transition-state theory with Eckart tunneling on PBE0-D3(BJ)//ωB97X-D3(BJ) gives the gas-phase reaction Pt(CH2CHCH2)2 + CH3SH → Pt(CH2CHCH2)(CH3S) + CH3CHCH2 (remark: the same calculation in ωB97M-V missed its lab check on rates) a log10 k at 100 °C (high-pressure limit, k in cm³ molecule⁻¹ s⁻¹) of -13.1, a log10 k at 200 °C (high-pressure limit, k in cm³ molecule⁻¹ s⁻¹) of -13.4, a log10 k at 300 °C (high-pressure limit, k in cm³ molecule⁻¹ s⁻¹) of -13.5 and a log10 k at 400 °C (high-pressure limit, k in cm³ molecule⁻¹ s⁻¹) of -13.6.

HSE06 gives the complex formed by a tantalum-on-hafnium substitution and a nitrogen-on-oxygen substitution in baddeleyite-type hafnium oxide (on the O site with 4 Hf neighbours at a mean 2.20 Å, net spin 1 μB at charge +1 and 0 μB at charge 0, in a metastable form at charge +1) (remark: one charge is never the lowest (negative U); the host also self-traps holes; such barriers missed their lab check, and real ones can be far lower) a Marcus hole-capture barrier, q = 0 of 0.00 eV.